Formula & Symmetry & Case & experiment & Theory & Remark & Result \\
\hline
N2SiZn(11-20) slab & P3m1 & 6.1 Å thick layer & - & GGA-PBEsol & - & ionization energy 5.44 eV \\
CsO3Cl & P21/m & Se substituting for Cl, 12.5% Se & - & r²SCAN & - & cell spin magnetic moment 1 μ_B; largest on-site spin moment 0.212 μ_B \\
AsMgNa(001) slab & P4/nmm & 7.2 Å thick layer & - & GGA-PBE & - & mean NN distance 2.903 Å; slab thickness between the outermost nuclei 4.993 Å; shortest interatomic distance 2.727 Å \\
Mg2S3Sn(010) slab & Immm & 13.7 Å thick layer & - & optB86b-vdW & - & ionization energy 4.48 eV \\
Ga13C2 & R-3m & neutral Ga vacancy (next to 6 Ga), 30-atom cell, Ga-rich & - & PET-OMat-S (machine-learned potential) & - & formation energy E_f 1.53 eV \\
BaCaNbO6Ti & Pmmm & - & - & GGA-PBEsol & - & mass per unit volume 5.477 g/cm^3; mean NN distance 2.144 Å; length of lattice vector a 3.978 Å; b-axis lattice constant 5.608 Å; cell length c 5.629 Å; average bond length from Ba to its 12 closest atoms 2.833 Å \\
quartz (O2Si) & P3221 & (0001) face, 5.5 Å thick layer & O2Si (quartz, P3121): mean surface energy = 0.78 J/m² (powder) & RPBE+D3 & doubtful: it includes the strain energy of another functional's geometry & surface energy 2.14 J/m2 \\
Ge4PbSi2Sn & Cm & - & - & GFN1-xTB (tight binding) & - & arithmetic mean of the Voigt and Reuss shear moduli 28.49 GPa; modulus of elasticity (Hill average) 74.71 GPa; highest zone-center phonon frequency of the computed cell 341.6 cm⁻¹; polycrystalline Poisson's ratio ν (Hill average) 0.311; vL (polycrystal) 4.415 km s⁻¹; polycrystalline shear wave velocity 2.312 km s⁻¹ \\
TiMoSi2 & Pmn21 & neutral Si vacancy (next to 3 Mo, 2 Si and 4 Ti), 32-atom cell, from the pure elements & - & GGA-PBEsol & doubtful: it includes the strain energy of another functional's geometry & formation energy E_f 2.61 eV \\
O6SW & R-3 & - & - & PET-MAD-S 1.6 (machine-learned potential) & doubtful: the cell and its end members may not have kept one structure & ΔE_mix vs. R-3c WO3 and R-3c SO3 -82.95 meV/atom \\
ordered Ta0.75Nb0.25C & Cmmm & Nb(Ta)^× (site 1 of 2), 32 atoms per supercell & - & GGA-PBEsol & - & DOS near EF (about ±0.4 eV) 0.324 states/eV per atom \\
ordered MgGe0.5Si0.5N2 & P21 & C(N) (site 4 of 4), 1 in every 16 substituted & - & HSE06@PBE & - & computed max. energy gap near EF 2.453 eV; computed gap between the highest occupied and lowest unoccupied levels 1.934 eV; cell spin magnetic moment 1 μ_B; largest on-site spin moment 0.220 μ_B \\
GeN4Si2(010) slab & P21/m & 4.5 Å thick layer & - & LDA & - & conduction band minimum below the vacuum level 5.40 eV \\
vacancy-ordered double perovskite Cl6Cs2Pb(111) slab & - & 6.3 Å thick layer & - & GGA-PBE & - & conduction band minimum below the vacuum level 5.30 eV \\
HfSi3O8 & P2/m & - & - & GGA-PBE & - & computed max. energy gap near EF 1.771 eV; computed gap between the highest occupied and lowest unoccupied levels 1.771 eV \\
ordered SnTe0.5Se0.5 & P4/mmm & - & - & GGA-PBE & - & atomic volume 30.4 Å³ per atom \\